Simulation summary

With HISS, we obtain for an ultrathin sheet of VNICl3 [No. 2] (1 monolayer) a calculated band gap of 3.15 eV.